crystal, symmetry, theory, remark, energy of formation [eV per atom], measured
zirconium diselenide, R-3m, r²SCAN, doubtful: it includes the strain energy of another functional's geometry, -1.58, -
MgSn₃S₄, R-3m, r²SCAN, -, -0.66, -
Ba₂AuP, R3m, PET-OMat-S (machine-learned potential), -, -0.88, -
Ru₂CoSi, F-43m, HSE06, -, -0.27, -
Mg3Se2Te, P3m1, MS2, doubtful: it includes the strain energy of another functional's geometry, -1.20, -
Y4HfRh5, P4/mmm, HSE06, doubtful: it includes the strain energy of another functional's geometry, -1.07, -
Au₂GeS₃, Imm2, MS-PBEl, doubtful: it relaxed to a cell whose proportions differ from the given one's by over 8%, 0.06, -
MgSnF6, P312, WC, -, -2.88, -
Hg4Be3Se2Te5, R3m, SOGGA, -, -0.14, -
15R-zinc sulphide, -, rVV10, -, -0.92, "ZnS (F-43m): formation enthalpy = -205.98 kJ/mol, or -1.0674 eV/atom (298 K, more stable of two crystalline forms)"
MnSn6, Cmcm, vdW-DF-cx, doubtful: it includes the strain energy of another functional's geometry, 0.13, -
CaWS₄, I4₁/a, r²SCAN, -, -1.07, -
Hf₂TiVO₈, Pmm2, LDA, doubtful: it includes the strain energy of another functional's geometry, -3.57, -
Ge₃SSe₂Te₃, P3m1, HSE06, doubtful: it includes the strain energy of another functional's geometry, 0.03, -
TaNbPt, P4/nmm, LDA, doubtful: it includes the strain energy of another functional's geometry, -0.40, -
RbZnP, P-6m2, optB88-vdW, -, -0.58, -
Nb₆MnTl, Pm-3, PET-OMat-S (machine-learned potential), -, 0.16, -
PbCdZn₂Se₄, P3m1, MACE-MPA-0 (machine-learned potential), -, -0.58, -
BaPb, P63/mmc, r²SCAN, -, -0.58, "BaPb (Cmcm): formation enthalpy = -150 kJ/mol, or -0.7773 eV/atom"
InGaPAs, Pm, LDA, -, -0.27, -
Zr₂SnSSe₅, Cm, LDA, doubtful: it includes the strain energy of another functional's geometry, -0.99, -
InAsO4, C2221, MS2, doubtful: it relaxed to a cell whose proportions differ from the given one's by over 8%, -1.44, "InAsO4 (phase not stated): formation enthalpy = -233.8 kcal/mol, or -1.69 eV/atom (298 K)"
HfTa3Nb4, I4/mmm, GAM, doubtful: it includes the strain energy of another functional's geometry, 0.06, -
Mg₂FeIr₄Ge₃, P-4m2, PBEsol, -, -0.27, -